Calculated properties

Crystal	Symmetry	Method	Lowest optical phonon frequency at Γ (imaginary shown as negative) [cm-1]
PbSi3	P-4m2	DFT-PBEsol	71.72